{"formula": "SnSi₂", "sg": "F222", "case": "point defect As_Si (next to 4 Si), under +1.6% of biaxial strain in the (110) plane, 1 in 20", "xc": "r²SCAN", "calculated widest gap in the density of states around EF [eV]": 0.283, "calculated energy separation between the highest filled and lowest empty states [eV]": 0.000}
{"formula": "SnHfS₄", "sg": "P2/m", "xc": "PBE+D3(BJ)", "volume per atom [A^3/atom]": 22}
{"formula": "Al2Ga2Sb3Bi", "sg": "Pmm2", "xc": "HSE06", "remark": "doubtful: it includes the strain energy of another functional's geometry", "alloy formation enthalpy from the Pmm2 parent compounds Ga₄Sb₃Bi and Al₄Sb₃Bi [meV atom⁻¹]": 2.530}
{"formula": "Na₁₂O₄BrClI₂", "sg": "I4/mmm", "xc": "MACE-MPA-0 (machine-learned potential)", "volume per atom [A^3/atom]": 21}
{"formula": "Ge₃Si (112̄0) surface", "sg": "P3m1", "case": "12.0 Å film, hydrogen-capped", "xc": "optB86b-vdW", "VBM depth below vacuum [eV]": 4.6}
{"formula": "tetragonal BaO₂", "xc": "HSE06@PBE", "calculated bandgap [eV]": 3.9}
{"formula": "TaSnTiS₆", "sg": "R3", "xc": "r²SCAN", "D(E) averaged from about 0.2 eV below to about 0.2 eV above EF [states/eV per atom]": 0.196}
{"formula": "CaCuP", "sg": "P63/mmc", "case": "(11-20) surface, 4.0 Å film", "xc": "rev-vdW-DF2", "remark": "doubtful: it includes the strain energy of another functional's geometry", "specific surface energy [J m-2]": 1.2}
{"formula": "W2Mo", "sg": "P-3m1", "case": "(10-10) surface, 7.7 Å film", "xc": "LDA", "D(E) averaged from about 0.2 eV below to about 0.2 eV above EF [states/eV per atom]": 0.885}
{"formula": "Zr₃Mg₂O₈", "sg": "P6₃mc", "case": "neutral point defect Oᵢ, 26-atom cell", "xc": "LDA", "calculated widest gap in the density of states around EF [eV]": 3.454, "calculated energy separation between the highest filled and lowest empty states [eV]": 3.454}
{"formula": "InLiO", "sg": "P4/mmm", "case": "Zn substituting for In, under -1.5% of biaxial strain in the (001) plane (on the ordered crystal's own axes), 1 in 8", "xc": "PET-OMAD-S (machine-learned potential)", "energy of substitution [eV]": -0.1}
{"formula": "AlSc₂N₃", "sg": "I4/mmm", "xc": "MACE-MPA-0 (machine-learned potential)", "volume per atom [A^3/atom]": 11}
{"formula": "ZrHfSeS₅", "sg": "Pm", "xc": "PBE+D3(BJ)", "electron effective mass [m_0]": 0.30}
{"formula": "In5Ga3Se5S3", "sg": "P1", "case": "neutral Se-on-In antisite (site 5 of 5), 32-atom cell", "xc": "HSEsol", "calculated widest gap in the density of states around EF [eV]": 1.115, "calculated energy separation between the highest filled and lowest empty states [eV]": 1.115, "total spin moment per cell [Bohr magnetons]": 1, "maximum atom-resolved spin moment [Bohr magnetons]": 0.372}
{"formula": "epsilon-SnCu₃ (100) surface", "sg": "Pmmn", "case": "8.5 Å film", "xc": "LDA", "D(E) averaged from about 0.2 eV below to about 0.2 eV above EF [states/eV per atom]": 0.305}
{"formula": "Li2PdIn", "sg": "F-43m", "xc": "PBE", "a-axis length [angstrom]": 6.408}
{"formula": "WSSe", "sg": "R3m", "case": "sheet, 4 layers", "xc": "PBE+D3(BJ)", "remark": "doubtful", "work function φ [eV]": 5.6}
{"formula": "SnHfO₄", "sg": "P4̄2₁m", "case": "neutral point defect v_Hf, 48-atom cell, from the pure elements", "xc": "r²SCAN", "remark": "doubtful: it includes the strain energy of another functional's geometry", "defect formation enthalpy ΔHf [eV]": 18.9}
{"formula": "ZnMgO₂ (001) surface", "sg": "I4₁/amd", "case": "8.5 Å film", "xc": "LDA", "VBM depth below vacuum [eV]": 4.9}
{"formula": "TiGeAs2O", "sg": "P21", "xc": "PBE", "crystallographic density Dx [g/cm^3]": 4.310, "mean NN distance [angstrom]": 2.072, "a-axis length [angstrom]": 6.366, "b-axis lattice constant [angstrom]": 5.847, "c [angstrom]": 6.482, "∠(a, c) of the conventional cell [deg]": 113.9}
{"formula": "BiSbTe₃", "case": "point defect Mn_Bi in a sheet, 1 in 4", "xc": "PBEsol", "total spin moment per cell [Bohr magnetons]": 4, "maximum atom-resolved spin moment [Bohr magnetons]": 3.506}
{"formula": "Ga₃As₂Sb", "sg": "P3m1", "case": "point defect Sn_Sb (site 1 of 2), 1 in 6", "xc": "r²SCAN", "a-axis length [angstrom]": 4.107, "c [angstrom]": 20.29, "average distance from the dopant site to its 4 nearest neighbors [angstrom]": 2.577, "volume change per atom [%]": -0.312}
{"formula": "NiCoGeSi (110) surface", "sg": "Pmm2", "case": "9.0 Å film", "xc": "PBEsol", "work function φ [eV]": 4.8}
{"formula": "SnO2", "case": "(100) film, about 12 Å thick, with Se for the outermost O", "xc": "HSE06", "remark": "doubtful: this k-mesh is coarse for a metal", "work function φ [eV]": 4.8}